Calculated properties

[PBE+D3(BJ)] monoclinic BiTaS4 in #8, two-dimensional structure, 2-layer slab (remark: doubtful: the cells may differ in a second way, such as a distortion that only some of them made, so their differences needn't come from the stated change): mean spacing of the layers = 5.935 Å
[PBE+D3(BJ)] monoclinic Pt3SSe5 in #8: mean spacing of the layers = 4.807 Å
[PBE+D3(BJ)] monoclinic MoReSe4 in #8: mean spacing of the layers = 6.388 Å
[PBE+D3(BJ)] monoclinic Hf2SSeTe2 in #8: mean spacing of the layers = 6.484 Å
[PBE+D3(BJ)] monoclinic HfPtSSe3 in #6: mean spacing of the layers = 5.755 Å
[PBE+D3(BJ)] monoclinic HfSnSe2Te2 in #6: mean spacing of the layers = 6.455 Å
[PBE+D3(BJ)] monoclinic BiSbSeTe2 in #12: mean spacing of the layers = 9.847 Å
[r2SCAN+D3(BJ)] monoclinic SnGeS2Se2 in #6: mean spacing of the layers = 6.031 Å
[PBE+D3(BJ)] LuNbS6 in Pm: mean spacing of the layers = 8.947 Å
[PBE+D3(BJ)] MoReS2Se2 in Cm: mean spacing of the layers = 6.177 Å
[PBE+D3(BJ)] monoclinic HfZr2S6 in #12: mean spacing of the layers = 5.720 Å
[PBE+D3(BJ)] Ga4N3Cl3 in Cm, sheet, 2 layers (remark: doubtful): mean spacing of the layers = 7.193 Å
[PBE+D3(BJ)] monoclinic Nb2O5 in #11: mean spacing of the layers = 7.091 Å
[PBE+D3(BJ)] monoclinic Hf3S2Se2Te2 in #12: mean spacing of the layers = 6.360 Å
[PBE+D3(BJ)] monoclinic SnMoS4 in #8: mean spacing of the layers = 5.593 Å
[PBE+D3(BJ)] monoclinic In2GaAlSe6 in #8: mean spacing of the layers = 5.678 Å